PBEsol on r2SCAN+rVV10 geometries gives an unsupported (-101) nanosheet comprising 8 cationic layers of m-ZrO2 (P21/c) (surface loading of 3 NH3 for every 35 Å² of each face) (remark: not checked against measurements; sensitive to the arrangement of H) a size of the vacuum-level shift from one face to the other of 0.01 eV.
HSE06 (partly with r2SCAN force constants) + T-matrix and Boltzmann transport gives H on Se's site in zinc-blende ZnSe (space group F-43m) (charge +1, H relaxed off the site, no free-carrier scattering, 1e20 defects/cm³) (remark: the same calculation in r2SCAN missed its lab check on dopants that give free carriers; the defect's scattering is probably a little low) a mean defect-induced phonon scattering rate at 0.5 THz of 0.34 ns⁻¹, a mean defect-induced phonon scattering rate at 1 THz of 8.9 ns⁻¹, a mean defect-induced phonon scattering rate at 1.5 THz of 66 ns⁻¹, a mean defect-induced phonon scattering rate at 2 THz of 70 ns⁻¹ and a mean defect-induced phonon scattering rate at 3 THz of 74 ns⁻¹.
B2GP-PLYP-D3(BJ)//ωB97X-D3(BJ) predicts that the gas-phase dissociation Hf(OMe)4(py) → Hf(OMe)4 + pyridine (py: pyridine) (remark: not checked against measurements) has a bond strength (BDE, 0 K) of 0.72 eV.
optB88-vdW//rev-vdW-DF2 gives the reaction CN* → C* + N* on Al/Co-terminated CoAl(110) precovered with 4.4 N per nm² (surface cell area 0.91 nm²) (remark: not checked against measurements; the program warned about an electronic state; the layer rearranges into a higher form than its reference, and a lower one may exist) an energy of reaction with all species adsorbed separately of 1.05 eV.
RPBE + transition-state theory with a kT/h prefactor predicts that a Si dangling bond (backed by two O and one Si) near the interface of SiO2 on Si0.75Ge0.25(110) strained to Si (1.4 Å into the amorphous SiO2 from interface 1, total charge 0, reaction: Si-F + H2O → Si-OH + HF) (remark: one path at one site in one model; an end point may not be fully relaxed; more than one step, with one saddle converged; the reactants have a lower arrangement; not checked against measurements) has a log10 k_f (k_f in s⁻¹, ZPE-corrected) at 125 °C of 8.1 and a log10 k_f (k_f in s⁻¹, ZPE-corrected) at 400 °C of 10.3.
DD-r2SCAN + one-dimensional multiphonon theory with HSE06 coupling gives a nearest-neighbor Mg_Zn–N_O pair in indium gallium zinc oxide (InGaZnO4) (space group P2/m) (ordered cations, at the O site with nearest neighbours 2 Ga + 2 Zn (d_avg = 2.03 Å), spin moment 1 μB in the 0 charge state and 0 μB in the -1 charge state) (remark: the pair isn't bound at some charges; such values missed their lab check badly, and real capture can be far faster) a direct multiphonon electron capture cross-section at 300 K, charge state 0 of 3.2e-15 cm².
r2SCAN+rVV10 predicts that the etch step (*O)3SiF + HF(g) + NH3(g) → (*O)2SiF2 + *OH + NH3(g) (HF breaking the Si-O back bond, with NH3 as the proton's relay) on amorphous SiO2 surface with 1.4 free OH/nm² (reacting Si: initial d(Si-F) = 1.58 Å, d(Si-O) = 1.63, 1.63, 1.65 Å, 1.65 Å bond broken, 1.45 nm² supercell) (remark: one patch of a glass that a learned potential made; one site of one small amorphous model; the saddle covers only a later part of the step; the surface is metastable, as it has a lower form) has a change in the slab's outward dipole per simulation cell on going from the unreacted surface to the saddle point of 0.91 e Å.
r2SCAN+rVV10//rev-vdW-DF2 gives the reaction cyclo[CH2CHCHCH2CHCHCHCH]* → cyclo[CCH2CHCHCHCHCH2CH]* + H* on Al/Cu-terminated θ-CuAl2(101) (remark: the same calculation in rev-vdW-DF2 missed its lab check) an energy of the activated complex relative to the reactant in the gas phase of -0.16 eV.